DFT results

When GaMgNi4Mn2 [R-3m] is calculated with MACE-MPA-0 (machine-learned potential), the C44 is 41.89 GPa, the isotropic Poisson ratio (VRH) is 0.358, the polycrystalline longitudinal elastic wave velocity vl is 5.228 km/s, the transverse acoustic velocity vT in polycrystalline form is 2.458 km/s and the elastic Debye temperature θD is 353.2 K.

When Co5PtNi4 [P3m1] is calculated with PET-OMat-S (machine-learned potential), the C44 is 70.70 GPa, the isotropic Poisson ratio (VRH) is 0.298, the polycrystalline longitudinal elastic wave velocity vl is 5.492 km/s, the transverse acoustic velocity vT in polycrystalline form is 2.947 km/s and the elastic Debye temperature θD is 434.1 K.

When TaGaSi [P3212] is calculated with PET-OMat-S (machine-learned potential), the C44 is 66.26 GPa, the isotropic Poisson ratio (VRH) is 0.253, the polycrystalline longitudinal elastic wave velocity vl is 5.189 km/s, the transverse acoustic velocity vT in polycrystalline form is 2.984 km/s and the elastic Debye temperature θD is 393.8 K.

We ran SevenNet-l3i5 (machine-learned potential) on ZnLaSbO [P4/nmm] and found that its C44 is 12.36 GPa, its isotropic Poisson ratio (VRH) is 0.368, its polycrystalline longitudinal elastic wave velocity vl is 3.514 km/s, its transverse acoustic velocity vT in polycrystalline form is 1.605 km/s and its elastic Debye temperature θD is 192.7 K.

When TiGe [Fm-3m] is calculated with PBEsol, the C44 is 5.40 GPa and the isotropic Poisson ratio (VRH) is 0.387.

When CuRuTa2 [P4mm] is calculated with PET-OMat-S (machine-learned potential), the C44 is 103.1 GPa, the isotropic Poisson ratio (VRH) is 0.340, the polycrystalline longitudinal elastic wave velocity vl is 4.660 km/s, the transverse acoustic velocity vT in polycrystalline form is 2.295 km/s and the elastic Debye temperature θD is 307.0 K.

When In2NTe [R-3m] is calculated with PET-OMat-S (machine-learned potential), the C44 is 18.90 GPa, the isotropic Poisson ratio (VRH) is 0.379, the polycrystalline longitudinal elastic wave velocity vl is 3.707 km/s, the transverse acoustic velocity vT in polycrystalline form is 1.634 km/s and the elastic Debye temperature θD is 199.2 K.

We ran EAM (force field) on AgCo3W2 [R-3m] and found that its C44 is 69.77 GPa, its isotropic Poisson ratio (VRH) is 0.341, its polycrystalline longitudinal elastic wave velocity vl is 5.041 km/s, its transverse acoustic velocity vT in polycrystalline form is 2.476 km/s and its elastic Debye temperature θD is 343.7 K.

We ran PBE on HgCdSeTe [P3m1] and found that its C44 is 10.96 GPa, its isotropic Poisson ratio (VRH) is 0.347, its polycrystalline longitudinal elastic wave velocity vl is 2.929 km/s, its transverse acoustic velocity vT in polycrystalline form is 1.417 km/s and its elastic Debye temperature θD is 147.4 K.

When HgTi3 [Pm-3m] is calculated with PBEsol, the C44 is 68.03 GPa, the isotropic Poisson ratio (VRH) is 0.315, the polycrystalline longitudinal elastic wave velocity vl is 4.886 km/s, the transverse acoustic velocity vT in polycrystalline form is 2.539 km/s and the elastic Debye temperature θD is 329.4 K.

We ran PET-MAD-S 1.6 (machine-learned potential) on Zn5SSe2Te2 [R3m] and found that its C44 is 25.02 GPa.

We ran PET-OMat-S (machine-learned potential) on Ga3SbAs2 [P3m1] and found that its C44 is 30.05 GPa.

When Cu2Ba2CS [P-6m2] is calculated with PET-MAD-S 1.6 (machine-learned potential), the C44 is 28.67 GPa and the isotropic Poisson ratio (VRH) is 0.395.

We ran PET-OMAD-S (machine-learned potential) on Cd6PAs3 [R-3m] and found that its C44 is 14.86 GPa.

We ran PET-OMat-S (machine-learned potential) on PbSi2 [P3m1] and found that its C44 is 25.89 GPa.

When wurtzite CdO is calculated with PBEsol (remark: doubtful), the C44 is 17.83 GPa, the isotropic Poisson ratio (VRH) is 0.426, the polycrystalline longitudinal elastic wave velocity vl is 4.355 km/s, the transverse acoustic velocity vT in polycrystalline form is 1.566 km/s and the elastic Debye temperature θD is 208.9 K. When CdO (cubic, Fm-3m) is measured, the Debye temperature is 415 K.

We ran EAM (force field) on Cu11Ag3Co2 [P3m1] and found that its C44 is 24.02 GPa.

We ran PET-OMAD-S (machine-learned potential) on SnPb6S7 [R-3] and found that its C44 is 46.00 GPa, its isotropic Poisson ratio (VRH) is 0.294, its polycrystalline longitudinal elastic wave velocity vl is 3.433 km/s, its transverse acoustic velocity vT in polycrystalline form is 1.853 km/s and its elastic Debye temperature θD is 209.4 K.

When ScGaInAs3 [P3m1] is calculated with SevenNet-0 (machine-learned potential), the C44 is 15.42 GPa.

We ran PET-OMAD-S (machine-learned potential) on HgCdSTe [R3m] and found that its C44 is 9.51 GPa, its isotropic Poisson ratio (VRH) is 0.373, its polycrystalline longitudinal elastic wave velocity vl is 3.077 km/s, its transverse acoustic velocity vT in polycrystalline form is 1.383 km/s and its elastic Debye temperature θD is 150.2 K.

We ran SevenNet-0 (machine-learned potential) on NiAs2O6 [P-31m] and found that its C44 is 42.18 GPa, its isotropic Poisson ratio (VRH) is 0.296, its polycrystalline longitudinal elastic wave velocity vl is 6.407 km/s, its transverse acoustic velocity vT in polycrystalline form is 3.449 km/s and its elastic Debye temperature θD is 527.9 K.

When Sn2PtGd [P4/mmm] is calculated with MACE-MPA-0 (machine-learned potential), the C44 is 41.83 GPa, the isotropic Poisson ratio (VRH) is 0.332, the polycrystalline longitudinal elastic wave velocity vl is 3.372 km/s, the transverse acoustic velocity vT in polycrystalline form is 1.692 km/s and the elastic Debye temperature θD is 199.8 K.

We ran PET-OMat-S (machine-learned potential) on Mn2SeTe [P3m1] (remark: not the ground state) and found that its C44 is 10.72 GPa, its isotropic Poisson ratio (VRH) is 0.353, its polycrystalline longitudinal elastic wave velocity vl is 3.344 km/s, its transverse acoustic velocity vT in polycrystalline form is 1.593 km/s and its elastic Debye temperature θD is 173.8 K.

When Sn2GaCuO6 [R3] is calculated with SevenNet-0 (machine-learned potential), the C44 is 35.59 GPa, the isotropic Poisson ratio (VRH) is 0.347, the polycrystalline longitudinal elastic wave velocity vl is 5.637 km/s, the transverse acoustic velocity vT in polycrystalline form is 2.731 km/s and the elastic Debye temperature θD is 401.1 K.